With DFT-r2SCAN, we obtain for Y3Ti5CdSi6 (space group P31m) (remark: doubtful: it includes the strain energy of another functional's geometry) a mixing enthalpy with respect to P-3m1 YTi2Si2 and P-3m1 YCd2Si2 of -1.531 meV per atom.